Q: What does rev-vdW-DF2 give for solid Al2(C8H15N2)2(Me)4 (C8H15N2 has SMILES CC(C)(C)N=C1CCC[N-]1) (molecular crystal, space group P21/c, 4 formula units per primitive cell)?
A: The average Al–N bond length is 1.949 Å, the average Al–C bond length is 1.994 Å, the shortest intermolecular d(C···H) is 2.64 Å, the shortest intermolecular hydrogen–hydrogen contact distance is 2.18 Å and the shortest intermolecular carbon–carbon contact distance is 3.57 Å.